monoclinic O$_{6}$Th$_{2}$Zr (C2/c, No. 15) by DFT-r2SCAN -> ΔH$_{f}$ -4.0 eV atom⁻¹
monoclinic AsLiMo$_{2}$O$_{12}$V$_{2}$ (P2$_{1}$/c, No. 14) by DFT-HSE06 -> theoretical energy gap 2.5 eV
Zr4GaSi3 (Cm), (11-1) surface by DFT-r2SCAN -> surface energy γ 2.0 J m⁻²
monoclinic MnO$_{8}$Ti$_{3}$ (P2, No. 3) by r2SCAN+U -> density 4.53 g/cm³, signed distance to the hull of all other phases (positive above) 23 meV per atom